Simulation summary

- indium gallium zinc oxide (ZnInGaO₄) (R3m), point defect Pt_Zn, ordered structure, charge state +2, 2 unpaired electrons, free-carrier scattering neglected, defect concentration 1 × 10²⁰ cm⁻³: PBEsol (partly with r2SCAN force constants) + T-matrix and Boltzmann transport (remark: the same calculation in r2SCAN missed its lab check on dopants that give free carriers; the defect's scattering is probably a little low; leaves out scattering by the defect's spin or reorientation; the real, disordered material conducts heat much less well) mean phonon-defect scattering rate from the force-constant change alone (0.5 THz) 0.17 ns⁻¹, mean phonon-defect scattering rate from the force-constant change alone (1 THz) 4.4 ns⁻¹, mean phonon-defect scattering rate from the force-constant change alone (1.5 THz) 100 ns⁻¹
- 3C-silicon carbide, point defect Re_C, 1 × 10²⁰ defects per cm³ in the +1 charge state, 2 unpaired spins each, rhenium displaced from the lattice site on relaxation, excluding scattering by free carriers: PBEsol (partly with r2SCAN force constants) + T-matrix and Boltzmann transport (remark: the same calculation in r2SCAN missed its lab check on dopants that give free carriers; the defect's scattering is probably a little low; leaves out scattering by the defect's spin or reorientation; from a small supercell, whose images affect the defect strongly) mean phonon-defect scattering rate from the force-constant change alone (2 THz) 0.22 ns⁻¹, mean phonon-defect scattering rate from the force-constant change alone (3 THz) 1.3 ns⁻¹, mean phonon-defect scattering rate from the force-constant change alone (4 THz) 5.6 ns⁻¹, mean phonon-defect scattering rate from the force-constant change alone (6 THz) 74 ns⁻¹, mean phonon-defect scattering rate from the force-constant change alone (8 THz) 180 ns⁻¹, mean phonon-defect scattering rate from the force-constant change alone (12 THz) 150 ns⁻¹
- c-indium(III) oxide, point defect Na_In, indium site of C2 point symmetry, charge q = -2, scattering from mobile carriers omitted, [defect] = 1 × 10²⁶ m⁻³: HSE06 (partly with r2SCAN force constants) + T-matrix and Boltzmann transport (remark: the same calculation in r2SCAN missed its lab check on dopants that give free carriers; the defect's scattering is probably a little low; the change in the bonds probably reaches beyond the atoms calculated) mean phonon-defect scattering rate from the force-constant change alone (0.5 THz) 0.017 ns⁻¹, mean phonon-defect scattering rate from the force-constant change alone (1 THz) 0.29 ns⁻¹, mean phonon-defect scattering rate from the force-constant change alone (1.5 THz) 1.8 ns⁻¹, mean phonon-defect scattering rate from the force-constant change alone (2 THz) 13 ns⁻¹, mean phonon-defect scattering rate from the force-constant change alone (3 THz) 67 ns⁻¹, mean phonon-defect scattering rate from the force-constant change alone (4 THz) 78 ns⁻¹
- β-silicon nitride (P6₃/m), point defect K_Si, 1×10²⁰ cm⁻³ defects in the -3 charge state, K displaced on relaxation into an interstitial–vacancy-like pair, without phonon–carrier scattering: HSE06 (partly with r2SCAN force constants) + T-matrix and Boltzmann transport (remark: the same calculation in r2SCAN missed its lab check on dopants that give free carriers; the defect's scattering is probably a little low; this method makes the pure crystal's conductivity far too high; rough, as a distortion around the defect is nearly unstable) mean phonon-defect scattering rate from the force-constant change alone (2 THz) 1.3 ns⁻¹, mean phonon-defect scattering rate from the force-constant change alone (3 THz) 29 ns⁻¹, mean phonon-defect scattering rate from the force-constant change alone (4 THz) 40 ns⁻¹, mean phonon-defect scattering rate from the force-constant change alone (6 THz) 190 ns⁻¹, mean phonon-defect scattering rate from the force-constant change alone (8 THz) 240 ns⁻¹, mean phonon-defect scattering rate from the force-constant change alone (12 THz) 210 ns⁻¹
- alpha-gallium(III) oxide, point defect Cuᵢ, net charge +1 per defect, number density 1 x 10^20/cm^3, scattering by free charge carriers excluded: HSE06 (partly with r2SCAN force constants) + T-matrix and Boltzmann transport (remark: the same calculation in r2SCAN missed its lab check on dopants that give free carriers; the defect's scattering is probably a little low; rough, as an atom is too loosely held to be harmonic) mean phonon-defect scattering rate from the force-constant change alone (1.5 THz) 3.6 ns⁻¹, mean phonon-defect scattering rate from the force-constant change alone (2 THz) 13 ns⁻¹, mean phonon-defect scattering rate from the force-constant change alone (3 THz) 170 ns⁻¹, mean phonon-defect scattering rate from the force-constant change alone (4 THz) 110 ns⁻¹, mean phonon-defect scattering rate from the force-constant change alone (6 THz) 110 ns⁻¹, mean phonon-defect scattering rate from the force-constant change alone (8 THz) 170 ns⁻¹